Calculated properties

InGaZnO4 (amorphous, low density, 5.53 g/cm³), In atom (bonded to 4 O; to 5 O without the defect; 3.86 Å from the defect) at interstitial H (charge -1; as H on metal; nearest metals Ga at 1.6 Å, Zn at 1.7 Å, Ga at 3.1 Å, Ga at 3.1 Å and Ga at 3.1 Å) by DFT-r2SCAN (remark: such values missed their lab check, which had only other elements; a learned potential made the glass; usually not the lowest form at this charge) => ¹¹⁵In quadrupolar coupling constant C_Q 267 MHz, EFG asymmetry parameter η 0.85